Computed values

crystal  system  theory  remark  thermochemical threshold Eth(0 K) [eV]
gas-phase negative ion formation via e⁻ + ZrHCl → ZrH + Cl⁻  -  PBE0-D3(BJ)//ωB97X-D3(BJ)  not checked against measurements; a ground state's spin is unsure  1.63
dissociative electron ionisation of an isolated PFBr2 molecule into PBr2⁺, atomic fluorine and 2 outgoing electrons  -  PBE0-D3(BJ)//ωB97X-D3(BJ)  not checked against measurements  13.20
dissociative attachment process e + PtBr4 → Br + PtBr3⁻ in the gas phase  -  B2GP-PLYP-D3(BJ)//ωB97X-D3(BJ)  not checked against measurements; a ground state's spin is unsure  -2.23
electron-induced dipolar dissociation of gaseous IrO2H into O⁻ and Ir(O)H⁺  -  ωB97M-V//ωB97X-D3(BJ)  not checked against measurements; unsure, as CCSD(T) disagrees  13.54
gas-phase dissociative electron attachment e⁻ + SiH3(dmp) → SiH3⁻ + dmp  dmp: 3-dimethylaminopropyl  PBE0-D3(BJ)//ωB97X-D3(BJ)  not checked against measurements  2.20
gas-phase dissociative ionization e⁻ + nPrOH → CH2CH2OH⁺ (rearranged) + CH3 + 2 e⁻  parent molecule: 1-propanol  PBE0-D3(BJ)//ωB97X-D3(BJ)  -  10.10
gas-phase ion-pair formation e⁻ + Cu(thd) → Cu⁺ + thd⁻ + e⁻  thd: 2,2,6,6-tetramethyl-3,5-heptanedionato  ωB97M-V//ωB97X-D3(BJ)  not checked against measurements  8.35
gas-phase dissociative ionization e⁻ + HfMeCl3 → HfMeCl2⁺ + Cl + 2 e⁻  -  ωB97M-V//ωB97X-D3(BJ)  not checked against measurements  12.68
gas-phase dissociative ionization e⁻ + AcOEt → OEt + CH3CO⁺ + 2 e⁻  parent molecule: ethyl acetate  ωB97M-V//ωB97X-D3(BJ)  a structure keeps a stray imaginary mode  11.08
gas-phase dissociative electron attachment e⁻ + HfEtCl2 → HfEtCl + Cl⁻  -  PBE0-D3(BJ)//ωB97X-D3(BJ)  not checked against measurements; the spin-orbit correction may lower a closed shell slightly too much  1.82
the gas-phase ion-pair formation e⁻ + InCl2(dmp) → InCl(dmp)⁺ + Cl⁻ + e⁻  dmp: 3-dimethylaminopropyl  B2GP-PLYP-D3(BJ)//ωB97X-D3(BJ)  not checked against measurements  6.49
the gas-phase dissociative electron attachment e⁻ + Hf(OH)4 → Hf(OH)3⁻ + OH  -  ωB97M-V//ωB97X-D3(BJ)  not checked against measurements  5.22
electron-induced dipolar dissociation of gaseous AsO(OH) into O⁻ and As(OH)⁺  -  B2GP-PLYP-D3(BJ)//ωB97X-D3(BJ)  not checked against measurements  12.59
gas-phase ion-pair formation e⁻ + GaMe2(iBu) → GaMe(iBu)⁺ + CH3⁻ + e⁻  -  B2GP-PLYP-D3(BJ)//ωB97X-D3(BJ)  not checked against measurements  8.82
the gas-phase dissociative electron attachment e⁻ + SiMe2(OSiMe3) → SiMe(OSiMe3) + CH3⁻  -  CCSD(T)//ωB97X-D3(BJ)  not checked against measurements  2.22
dissociative attachment process e + WFCl3 → Cl + WFCl2⁻ in the gas phase  -  ωB97M-V//ωB97X-D3(BJ)  not checked against measurements; a ground state's spin is unsure  2.30
gas-phase dissociative electron attachment e⁻ + BH(OiPr) → B(OiPr) + H⁻  -  r2SCAN-D4//ωB97X-D3(BJ)  not checked against measurements  1.94
the gas-phase ion-pair formation e⁻ + Ir(OAc) → Ir⁺ + OAc⁻ + e⁻  -  CCSD(T)//ωB97X-D3(BJ)  not checked against measurements; a ground state's spin is unsure  8.61
the gas-phase dissociative electron attachment e⁻ + SiH2(NSi2H6) → SiH(NSi2H6) + H⁻  -  PBE0-D3(BJ)//ωB97X-D3(BJ)  not checked against measurements  1.81
dissociative (e,2e) reaction of gas-phase SiHBrI leading to neutral SiHI and the Br⁺ ion  -  B2GP-PLYP-D3(BJ)//ωB97X-D3(BJ)  not checked against measurements  14.35
dissociative (e,2e) reaction of gas-phase TaF(OH) leading to neutral Ta(OH) and the F⁺ ion  -  PBE0-D3(BJ)//ωB97X-D3(BJ)  not checked against measurements; a ground state's spin is unsure  24.20
gas-phase dissociative ionization e⁻ + AcOtBu → (CH3)3COCO + CH3⁺ + 2 e⁻  parent molecule: tert-butyl acetate  B2GP-PLYP-D3(BJ)//ωB97X-D3(BJ)  this method's mean absolute error is over its lab check's limit  13.60
gas-phase dissociative electron attachment e⁻ + MoO(OMe)2 → MoO(OMe)⁻ + OCH3  -  B2GP-PLYP-D3(BJ)//ωB97X-D3(BJ)  not checked against measurements; a ground state's spin is unsure  3.09
gas-phase ion-pair formation e⁻ + BH2(iPr) → BH(iPr)⁺ (rearranged) + H⁻ + e⁻  -  B2GP-PLYP-D3(BJ)//ωB97X-D3(BJ)  not checked against measurements  10.47